First-principles data

Calculations on cubic cesium bromide (110) with a rhombohedral copper aluminum oxide (01-12) overlayer with r2SCAN+rVV10 with HSE06 band edges yield a valence offset (film less substrate) of 1.45 eV and a conduction offset (film less substrate) of -0.621 eV.
With r2SCAN+rVV10 with HSE06 band edges, we obtain for cubic boron arsenide (110) with a tetragonal barium tungstate (001) overlayer a valence offset (film less substrate) of -3.67 eV and a conduction offset (film less substrate) of 0.794 eV.
Calculations on monoclinic tantalum oxynitride (100) with an orthorhombic potassium trisulfide (010) overlayer with r2SCAN+rVV10 with HSE06 band edges yield a valence offset (film less substrate) of 1.09 eV and a conduction offset (film less substrate) of 0.384 eV.
With r2SCAN+rVV10 with HSE06 band edges, we obtain for orthorhombic Bi2MoO6 (110) with a rhombohedral copper indium oxide (11-20) overlayer a valence offset (film less substrate) of 1.49 eV and a conduction offset (film less substrate) of 0.136 eV.
Calculations on hexagonal tungsten diselenide (0001) with a trigonal MgAl2C2 (0001) overlayer with r2SCAN+rVV10 with HSE06 band edges yield a valence offset (film less substrate) of 0.985 eV and a conduction offset (film less substrate) of 2.10 eV.
With r2SCAN+rVV10 with HSE06 band edges, we obtain for cubic gallium arsenide (110) with a cubic gallium nitride (110) overlayer a valence offset (film less substrate) of -1.76 eV and a conduction offset (film less substrate) of -0.0629 eV. In the lab, the interface of GaAs with GaN (cubic) shows a conduction band offset of 0.9 eV (GaN's edge is the higher, film, approximate, from thermionic fit to SIS diode data, temperature-dependent I-V). In the lab, the interface of GaN with GaAs (cubic) shows a valence band offset of 1.84 eV (in size).
Calculations on tetragonal copper indium diselenide (103) with a tetragonal zinc gallium selenide (100) overlayer with r2SCAN+rVV10 with HSE06 band edges yield a valence offset (film less substrate) of -0.916 eV and a conduction offset (film less substrate) of 0.771 eV.
Calculations on cubic strontium selenide (100) with a tetragonal CuBS2 (101) overlayer with r2SCAN+rVV10 with HSE06 band edges yield a valence offset (film less substrate) of 0.606 eV and a conduction offset (film less substrate) of 0.403 eV.
Calculations on I-42d AgGaSe2(110) on Pnma GeS(100) with r2SCAN+rVV10 with HSE06 band edges yield a valence offset (film less substrate) of -0.427 eV and a conduction offset (film less substrate) of -0.727 eV.
With r2SCAN+rVV10 with HSE06 band edges, we obtain for Fm-3m KI(110) on Cmcm La3TaO7(110), fit 2 a valence offset (film less substrate) of -0.202 eV and a conduction offset (film less substrate) of -0.418 eV.
Calculations on orthorhombic lanthanum gallate (100) with a tetragonal magnesium fluoride (100) overlayer with r2SCAN+rVV10 with HSE06 band edges yield a valence offset (film less substrate) of -2.41 eV and a conduction offset (film less substrate) of 1.72 eV.
Calculations on tetragonal germanium dioxide (110) with a cubic SiC2N4 (100) overlayer with r2SCAN+rVV10 with HSE06 band edges yield a valence offset (film less substrate) of 1.42 eV and a conduction offset (film less substrate) of 3.24 eV.
With r2SCAN+rVV10 with HSE06 band edges, we obtain for cubic silicon (110) with a cubic praseodymium(III) oxide (110) overlayer (remark: 4f levels left out) a valence offset (film less substrate) of -3.17 eV and a conduction offset (film less substrate) of 0.762 eV. In the lab, the interface of Si with Pr2O3 shows a valence band offset of 1.1 eV (Si's edge is the higher, film, XPS) and a conduction band offset of 1.1 eV (Pr2O3's edge is the higher).
Calculations on cubic silicon (110) with an orthorhombic iron diphosphide (010) overlayer, coincidence cell 3 with r2SCAN+rVV10 with HSE06 band edges yield a valence offset (film less substrate) of -0.613 eV and a conduction offset (film less substrate) of -0.114 eV.
Calculations on orthorhombic calcium sulfate (010) with an orthorhombic dicalcium stannide (100) overlayer with r2SCAN+rVV10 with HSE06 band edges yield a valence offset (film less substrate) of 5.98 eV and a conduction offset (film less substrate) of -1.86 eV.
Calculations on trigonal zirconium disulfide (0001) with a rhombohedral RbNdSe2 (0001) overlayer with r2SCAN+rVV10 with HSE06 band edges (remark: 4f levels left out) yield a valence offset (film less substrate) of 1.36 eV and a conduction offset (film less substrate) of 2.20 eV.
With r2SCAN+rVV10 with HSE06 band edges, we obtain for orthorhombic cesium lead bromide (010) with a rhombohedral RbLuS2 (10-14) overlayer a valence offset (film less substrate) of 0.155 eV and a conduction offset (film less substrate) of 1.72 eV.
With r2SCAN+rVV10 with HSE06 band edges, we obtain for hexagonal boron nitride (0001) with an orthorhombic Bi2TeO6 (111) overlayer a valence offset (film less substrate) of -0.344 eV and a conduction offset (film less substrate) of -2.90 eV.
Calculations on I-42d CuGaSe2(110) on F-43m NbRuSb(110) with r2SCAN+rVV10 with HSE06 band edges yield a valence offset (film less substrate) of -0.0275 eV and a conduction offset (film less substrate) of 0.343 eV.
Calculations on monoclinic gallium oxide (100) with a cubic platinum diarsenide (100) overlayer with r2SCAN+rVV10 with HSE06 band edges yield a valence offset (film less substrate) of 2.52 eV.
With r2SCAN+rVV10 with HSE06 band edges, we obtain for rhombohedral Ba3As2O8 (01-12) with a tetragonal HgCdTe2 (100) [zincblende (110)] overlayer a valence offset (film less substrate) of 2.76 eV and a conduction offset (film less substrate) of -3.07 eV.
With r2SCAN+rVV10 with HSE06 band edges, we obtain for tetragonal zirconia (100) with a cubic YNiBi (110) overlayer a valence offset (film less substrate) of 4.30 eV and a conduction offset (film less substrate) of -1.18 eV.
Calculations on I4/mmm K2MgH4(001) on F-43m InP(100), fit 2 with r2SCAN+rVV10 with HSE06 band edges yield a valence offset (film less substrate) of -2.05 eV and a conduction offset (film less substrate) of 1.18 eV.
With r2SCAN+rVV10 with HSE06 band edges, we obtain for trigonal silica (10-11) with a cubic osmium monosilicide (100) overlayer, coincidence cell 4 a valence offset (film less substrate) of 4.10 eV and a conduction offset (film less substrate) of -2.97 eV.
Calculations on cubic silicon (100) with an orthorhombic germanium selenide (100) overlayer, coincidence cell 3 with r2SCAN+rVV10 with HSE06 band edges yield a valence offset (film less substrate) of -0.163 eV and a conduction offset (film less substrate) of 0.0534 eV.
With r2SCAN+rVV10 with HSE06 band edges, we obtain for F-43m GaSb(110) on Fm-3m Mg2Sn(111) a valence offset (film less substrate) of -0.0700 eV and a conduction offset (film less substrate) of 0.503 eV.
With r2SCAN+rVV10 with HSE06 band edges, we obtain for R-3m RbTmO2(0001) on P63/mmc MoSe2(0001) (remark: 4f levels left out) a valence offset (film less substrate) of 0.413 eV and a conduction offset (film less substrate) of 4.13 eV.
With r2SCAN+rVV10 with HSE06 band edges, we obtain for tetragonal magnesium fluoride (110) with a cubic lead titanate (100) overlayer a valence offset (film less substrate) of 4.16 eV and a conduction offset (film less substrate) of -2.76 eV.
With r2SCAN+rVV10 with HSE06 band edges, we obtain for trigonal tin diselenide (0001) with a trigonal BaMg2Bi2 (0001) overlayer a valence offset (film less substrate) of 1.43 eV and a conduction offset (film less substrate) of 0.736 eV.
Calculations on P-4m2 InGaSb2(112) [zincblende (110)] on Pmmm KAuO2(010) with r2SCAN+rVV10 with HSE06 band edges yield a valence offset (film less substrate) of 0.851 eV and a conduction offset (film less substrate) of -1.94 eV.
Calculations on cubic aluminum arsenide (110) with an orthorhombic lanthanum ferrite (100) overlayer with r2SCAN+rVV10 with HSE06 band edges yield a valence offset (film less substrate) of -2.57 eV and a conduction offset (film less substrate) of -0.889 eV.
With r2SCAN+rVV10 with HSE06 band edges, we obtain for cubic zinc telluride (110) with a trigonal praseodymium(III) oxide (0001) overlayer (remark: 4f levels left out) a valence offset (film less substrate) of -1.83 eV and a conduction offset (film less substrate) of 1.33 eV.